DFT results

Gd$_{2}$SbO$_{2}$ (I4/mmm) | PBEsol+SOC | magnetic moment: 2.77 μB per atom
Al4InP2Sb3 (Imm2), +0.75% uniaxial strain along [001] | r2SCAN | cell volume per atom: 26.6 Å³ per atom
HfNbCGe (P$\bar{3}$m1) | PET-OMAD-S (machine-learned potential) | elastic stiffness constant C$_{44}$: 124.7 GPa | ν$_{H}$: 0.266 | speed of sound (longitudinal, polycrystalline): 5.283 km s⁻¹ | speed of sound (shear waves, polycrystal): 2.982 km s⁻¹ | Debye characteristic temperature from elastic data: 402.1 K
ordered HfTiCdAl$_{0.5}$Ga$_{0.5}$ (Pmm2) | HSE06 | ΔE$_{f}$: -0.21 eV atom⁻¹